Formula; Space group; Case; Method; Remark; Result
K₂Mg₅Sn₃; I4/mmm; DFT-r2SCAN optimised crystal structure; PBEsol + Boltzmann transport with a constant mean free path; "the same calculation in r2SCAN missed its lab check; a component's sign depends on the scattering that is assumed; so anisotropic that a polycrystal's value can lie far from the mean; numerically unsure, as it hardly conducts in one direction"; "ordinary Hall coefficient for B ∥ a and ωcτ ≪ 1 at 295 K (RH < 0 for electrons) -30.0 ×10⁻¹⁰ m³/C; low-field ordinary Hall coefficient RH at 295 K for B ∥ c 23.2 ×10⁻¹⁰ m³/C; 295 K ordinary Hall coeff. (low field, avg. over directions, − for electrons, + for holes) -12.3 ×10⁻¹⁰ m³/C"
K4Au7Ge2; R-3m; r2SCAN structure; HSE06 + Boltzmann transport with a constant mean free path; the same calculation in r2SCAN missed its lab check; "ordinary Hall coefficient for B ∥ a and ωcτ ≪ 1 at 295 K (RH < 0 for electrons) -4.00 ×10⁻¹⁰ m³/C; low-field ordinary Hall coefficient RH at 295 K for B ∥ c -30.0 ×10⁻¹⁰ m³/C; 295 K ordinary Hall coeff. (low field, avg. over directions, − for electrons, + for holes) -12.7 ×10⁻¹⁰ m³/C"
Zr2Cu; C2/m; r2SCAN structure, axes b < c < a; HSE06 + Boltzmann transport with a constant mean free path; "the same calculation in r2SCAN missed its lab check; the mean Hall coefficient's sign depends on the scattering that is assumed"; 295 K ordinary Hall coeff. (low field, avg. over directions, − for electrons, + for holes) 0.079 ×10⁻¹⁰ m³/C
Zr2Al; I4/mcm; r2SCAN structure; LAK + Boltzmann transport with a constant relaxation time; the same calculation in r2SCAN missed its lab check on Hall coefficients for a constant mean free path; "ordinary Hall coefficient for B ∥ a and ωcτ ≪ 1 at 295 K (RH < 0 for electrons) 0.961 ×10⁻¹⁰ m³/C; low-field ordinary Hall coefficient RH at 295 K for B ∥ c 3.52 ×10⁻¹⁰ m³/C; 295 K ordinary Hall coeff. (low field, avg. over directions, − for electrons, + for holes) 1.81 ×10⁻¹⁰ m³/C"